DFT results

With GGA-PBE, we obtain for SnGe3 [No. 156] a lattice constant a of 4.219 angstrom, a unit-cell parameter c of 6.972 angstrom, a crystal density of 5.199 g/cc and an average distance from each atom to its closest neighbor of 2.551 angstrom.